[harmonic transition-state theory on optB88-vdW//rev-vdW-DF2] reaction Ti(N(CH3)2)(Cp)* → Ti(N(CH3)2)* + (Cp)* on Si/Ti-terminated C54-TiSi2(131) (axes a < b < c) (remark: the same calculation in rev-vdW-DF2 missed its lab check on barriers; a much lower path may exist; the saddle is mainly another motion than the bond's breaking): log10 of the forward rate coefficient in s⁻¹ at 200 °C = -8.4, log10 of the forward rate coefficient in s⁻¹ at 300 °C = -4.5, log10 of the forward rate coefficient in s⁻¹ at 400 °C = -1.7, log10 of the reverse rate coefficient in s⁻¹ per surface site at 300 °C, for unit coverages of the reacting species = 3.1
[transition-state theory on rev-vdW-DF2//r²SCAN+rVV10] bare Cu(111), reaction HfCp(NMe2)3 → C11H22HfN3* + H* (by C-H scission; HfCp(NMe2)3 = (cyclopentadienyl)tris(dimethylamido)hafnium) at a full inhibitor layer of CF3COOH (bound by CF3COOH → C2O2F3* + ½ H2; 6.1 per nm²), less one molecule per cell,, 1.48 nm² cell, gas at 10 Pa (remark: not checked against measurements; a product has no bond to the surface, and might desorb; an unconfirmed saddle; the inhibitors move aside, over an unknown barrier; with estimated vibrations): common logarithm of the rate coefficient for the reverse process (per second) at 250 °C = -2.2
[r²SCAN+rVV10] NH₃ adsorbed on fluorinated rutile GeO₂(110) with 5.6 terminal and 5.6 bridging F per nm², coverage 0.93 per nm², intact: N-H(ads)···F hydrogen bond length (shortest, H···F) = 2.19 Å, largest-magnitude change in N-H bond length on adsorption (signed) = -0.001 Å
[a mean-field microkinetic model on optB88-vdW//rev-vdW-DF2 (worse than guessing on published processes)] thermal-mode ALD of RuAl, step 1 RuCl₄, step 2 Al(CH₃)₂Cl, step 3 H₂, on the Al-terminated RuAl(100) growth surface, doses: 10 Pa for 2 s then 100 Pa for 10 s then 100 Pa for 10 s, with 5 s purges (remark: this model missed its lab check; growth from the precursor alone may be false; saturation is unsure, as dense layers rebuild the surface): minimum temperature of the ALD window, scanned from 50 to 400 °C = 275 °C, highest temperature of the ALD window, scanned from 50 to 400 °C = 275 °C
[HSE06 on r²SCAN geometries] amorphous In-Ga-Zn oxide (In:Ga:Zn = 3:1:1), Zn atom (neighbours O at 1.94, 2.01 and 2.05 Å; H at 1.64 Å; nearest metal In at 3.10 Å; 1.64 Å from the defect) at an O vacancy holding one H (charge -1; as H on metal; the missing O was bonded to 2 In and 2 Zn; nearest metals Ga at 1.6 Å, In at 1.6 Å, Zn at 2.1 Å, Ga at 3.2 Å and Zn at 3.4 Å) (remark: such values missed their lab check; a learned potential made the glass; it may ionize in a larger cell; metals trap two of the electrons, and in HSE06 such forms are almost never as stable as charge +1; the sign means little, as η is near 1): ⁶⁷Zn NMR quadrupolar coupling parameter C_Q = 19.1 MHz, quadrupole asymmetry parameter η = 0.98
[r²SCAN + Boltzmann transport with a constant relaxation time] Ni₂CuSn in Fm3̄m, r2SCAN structure (remark: this method missed its lab check on Hall coefficients for a constant mean free path; the lattice has imaginary phonons at 295 K in one or more functionals): ordinary low-field Hall coefficient R_H at 295 K (negative for electrons) = 0.285 ×10⁻¹⁰ m³/C
[PBEsol on rescaled r²SCAN geometries] dipalladium silicide in P6̄2m, isolated [21̄1̄0] wire in vacuum, 0.47 nm in diameter,, 8 atoms per repeat, as Pd5Si3, in a competing spin state with moments of up to 0.09 μB that sum to 0.48 μB (remark: partly reconstructed from the ideal cut; functionals differ widely on its moments): total energy relative to the non-spin-polarised solution (per cell of 8 atoms) = 0.002 eV
[r²SCAN] interstitial F in amorphous In-Ga-Zn oxide (In:Ga:Zn = 2:3:1), at a site where it rests at charge -1 as a fluoride ion, with F bonded to Zn at 2.10 Å, In at 2.18 Å, In at 2.55 Å, In at 2.63 Å, Fermi level at the conduction band minimum, against ½F2 (remark: a learned potential made the glass; not checked against measurements; one site in one model): defect formation energy, q = -1 = -3.29 eV
[rev-vdW-DF2] elementary step SiCl(CH₃)₂* + * → SiClCH₃* + CH₃* on Ir(111) (remark: this method missed its lab check): forward activation barrier from the adsorbed reactant = 0.50 eV
[scalar-relativistic Hartree-Fock] Ne + V system (two neutral atoms in free space), lowest electronic state found, spin-unrestricted (remark: unlike r2SCAN's): 2M_S at R = 1.4 Å = 3, 2M_S at R = 1.5 Å = 3, 2M_S at R = 1.6 Å = 3, 2M_S at R = 1.8 Å = 3, 2M_S at R = 2 Å = 3, 2M_S at R = 2.2 Å = 3
[r²SCAN+rVV10] bare Si(100), with buckled dimers (p(2×2)), surface Si atom (bonded to 3 Si, and to N of the adsorbate; 0.2 Å below the adsorbate-free surface's top heavy atom) beside intact adsorbed SiMe3(NHSiMe3), coverage 0.85 per nm² (remark: at best metastable, as a reacted form is lower): minimum bond distance r_min(Si–Si) = 2.38 Å, longest Si-Si bond distance = 2.41 Å, substrate–adsorbate bond distance d(Si–N) = 1.98 Å
[r²SCAN with HSE06 band edges] zinc-blende aluminum monophosphide in F4̄3m, germanium incorporated on the phosphorus sublattice (Ge_P) (remark: this method missed its lab check): max. stable charge state q = 1 e, lowest stable charge state = -1 e